{"compound": "CaFe2Al3", "space_group": "Cmcm", "system": "neutral interstitial nitrogen atom, supercell of 24 atoms", "method": "PBEsol", "near-Fermi-level density of states (DOS, window half-width ≈ 0.4 eV) [states/eV per atom]": 0.630, "spin polarisation near the Fermi level [%]": -20.16, "total spin magnetic moment of the cell [Bohr magnetons]": 9.573, "largest local magnetic moment (spin contribution) [Bohr magnetons]": 1.380}
{"compound": "HfSn4S9Se", "system": "neutral Se-on-S antisite (site 3 of 9) in a sheet, 30-atom cell, from the pure elements", "method": "optB88-vdW", "remark": "doubtful: it includes the strain energy of another functional's geometry", "formation enthalpy [eV]": 0.44}